Computed values

With DFT-PBE, we obtain for Ag3CuCl2Br2 [R-3m] an E_f of -0.35 eV/atom.

With PBEsol+D3(BJ), we obtain for ordered GaSe0.5S0.5 [R3m] an E_f of -0.64 eV/atom.

With DFT-PBEsol, we obtain for In2BPSb2 [Imm2] an E_f of 0.28 eV/atom.

With DFT (r2SCAN), we obtain for SbOBr3 [C2/m] (remark: doubtful: it includes the strain energy of another functional's geometry) an E_f of -0.76 eV/atom.

With DFT-PBEsol, we obtain for HfTa2NbN4 [P-6m2] (P-6m2 ordered phase, 20% dissimilar pairs) an E_f of -1.45 eV/atom.

Calculations on cubic SrRuO3 [Pm-3m] with DFT-PBEsol yield an E_f of -1.88 eV/atom.

Calculations on Al3PAs2 [Imm2] with DFT (LDA) (remark: doubtful: it includes the strain energy of another functional's geometry) yield an E_f of -0.51 eV/atom.

With PBE+D3(BJ), we obtain for NaSH [P21/m] an E_f of -0.79 eV/atom. In experiments on NaSH (R-3m), the formation enthalpy is -236.4 kJ/mol (298 K).

Calculations on ordered Mg0.75Zn0.25S [Pm-3m] with DFT-PBEsol yield an E_f of -1.25 eV/atom.

Calculations on CsInOS [Pmm2] with DFT-PBE yield an E_f of -1.05 eV/atom.

Calculations on Co2NiAl [P-6m2] with DFT-PBE yield an E_f of -0.06 eV/atom.

Calculations on HfCrN2 [P3m1] with PET-OMat-S (machine-learned potential) yield an E_f of -0.92 eV/atom.

With DFT (LDA), we obtain for NaBiO2 [P4mm] (remark: doubtful: it relaxed to a cell whose proportions differ from the given one's by over 8%) an E_f of -1.28 eV/atom.

With WC, we obtain for SnGeSiO6 [P2] (remark: doubtful: it includes the strain energy of another functional's geometry) an E_f of -1.70 eV/atom.

With PET-MAD-S 1.6 (machine-learned potential), we obtain for BN [P63/mmc] (NiAs-type starting geometry) (remark: doubtful: it includes the strain energy of another functional's geometry) an E_f of 0.57 eV/atom. In the lab, BN (hexagonal, P63/mmc) shows a formation enthalpy of -60.7 kcal/mol (298 K, combustion calorimetry).

Calculations on ordered KTa0.5Nb0.5O3 [Amm2] with DFT-PBEsol yield an E_f of -2.70 eV/atom.

Calculations on Ca2H3NO6 [P-62m] with r²SCAN+D3(BJ)-ATM yield an E_f of -1.72 eV/atom.

Calculations on KHgCO3F [P-6m2] with DFT (r2SCAN) yield an E_f of -1.59 eV/atom.

Calculations on CdAlS2Cl [P2/m] with DFT (LDA) yield an E_f of -0.86 eV/atom.

With DFT-PBE, we obtain for YSc2N3 [P-3m1] an E_f of -1.82 eV/atom.

With PET-OMat-S (machine-learned potential), we obtain for L12 NdPt3 an E_f of -0.85 eV/atom.

With DFT-PBEsol, we obtain for MgNiTi2O6 [R3] an E_f of -2.60 eV/atom.

With DFT-PBEsol, we obtain for Fe2Pt3Ni3 [P-4m2] an E_f of -0.16 eV/atom.

Calculations on Sc3InAl2N6 [C2] with DFT-PBEsol yield an E_f of -1.38 eV/atom.

With PBE+D3, we obtain for InB5N4P2 [Cm] (remark: doubtful: it includes the strain energy of another functional's geometry) an E_f of -0.22 eV/atom.

With PET-OMAD-S (machine-learned potential), we obtain for NbTa5 [Cmmm] an E_f of 0.00 eV/atom.

Calculations on PbSiBi2 [P3m1] with LAK (remark: doubtful: it includes the strain energy of another functional's geometry) yield an E_f of 0.50 eV/atom.

With DFT-PBEsol, we obtain for EuVO4 [I41/amd] an E_f of -2.84 eV/atom.

Calculations on Hg5Se2Te3 [Cm] with revTPSS (remark: doubtful: it includes the strain energy of another functional's geometry) yield an E_f of -0.11 eV/atom.

Calculations on In2GaAsSb2 [P3m1] with optB86b-vdW yield an E_f of -0.10 eV/atom.

Calculations on In5AlP6 [P-4m2] with MACE-MPA-0 (machine-learned potential) yield an E_f of -0.29 eV/atom.

Calculations on Hf5B4N [R-3m] with revTPSS (remark: doubtful: it includes the strain energy of another functional's geometry) yield an E_f of -0.78 eV/atom.